With HSE, we obtain for tetragonal La2ScAg3 (space group #123) (in the Ca2ScAg3 lattice) a computed VBM–CBM gap of 0.0 eV.
Calculations on monoclinic Li5CuO4 (space group #12) with sX-LDA yield a computed VBM–CBM gap of 2.8 eV.
Calculations on rhombohedral AgGeP (space group #160) with r2SCANh yield a computed VBM–CBM gap of 1.4 eV.
With rMGGAC, we obtain for monoclinic SrAgO2 (space group #12) (uniaxial strain ε = +1.2% along [001]) a computed VBM–CBM gap of 0.8 eV.
With LDA, we obtain for AlB2-type ZrB2 a computed VBM–CBM gap of 0.0 eV.
With RS-DDH, we obtain for H2InIBr4 (space group P1) a computed VBM–CBM gap of 4.6 eV.
When BeTe (F-43m) is measured, the band gap is 2.8 eV. Calculations on wurtzite BeTe with HSE yield a computed VBM–CBM gap of 2.9 eV.
With DD-r2SCANH+SOC, we obtain for orthorhombic InSbS3 (space group #36) (in the InAsS3 lattice) a computed VBM–CBM gap of 1.1 eV.
Measurements on NiB (Cmcm) find a band gap of 0 eV (metallic, no gap). Calculations on CrB-type NiB with HSE yield a computed VBM–CBM gap of 0.0 eV.
With GW (G0W0 from HSE06), we obtain for CsRbLi2Se2 (space group P4mm) (on the lattice of CsRbLi2S2) a computed VBM–CBM gap of 4.4 eV.
Calculations on monoclinic BaCaBiTaO6 (space group #8) with evGW0@PBEsol yield a computed VBM–CBM gap of 3.8 eV.
Calculations on tetragonal ZnPdCu2 (space group #123) with HSE yield a computed VBM–CBM gap of 0.0 eV.
With GGA-PBEsol, we obtain for hexagonal NbPdAl (space group #194) a computed VBM–CBM gap of 0.0 eV.
Calculations on cubic BaSrAgBi (space group #216) (2 GPa) with WC (remark: doubtful: the gap is so narrow that the bands may be crossed or inverted) yield a computed VBM–CBM gap of 0.0 eV.
With HSE, we obtain for monoclinic ordered ScAl0.25Ga0.75 (space group #8) a computed VBM–CBM gap of 0.0 eV.
Calculations on hexagonal W3Ta2C5 (space group #187) (in the W3Mo2C5 lattice) with HSE yield a computed VBM–CBM gap of 0.0 eV.
Calculations on half-Heusler ZrCoSb (space group F-43m) with GGA-PBEsol yield a computed VBM–CBM gap of 1.1 eV.
Calculations on rhombohedral Ni2Ru3 (space group #166) with TM yield a computed VBM–CBM gap of 0.0 eV.
Calculations on orthorhombic RbHgAuS2 (space group #67) with HSE yield a computed VBM–CBM gap of 2.3 eV.
With r2SCAN+rVV10, we obtain for PbHg5S2Te4 (space group P3m1) a computed VBM–CBM gap of 0.0 eV.
Calculations on Sc2ZrN3 (space group Immm) (-1.5% uniaxial strain along [010], other dimensions held) with GGA-PBEsol yield a computed VBM–CBM gap of 0.0 eV.
Calculations on CdHgS2 (space group C2) with DSH yield a computed VBM–CBM gap of 1.6 eV.
Calculations on monoclinic Ge2Zn3O5 (space group #8) with HSE yield a computed VBM–CBM gap of 3.2 eV.
Calculations on orthorhombic CaO2 (space group #71) with PBEsol+D3(BJ) yield a computed VBM–CBM gap of 1.9 eV.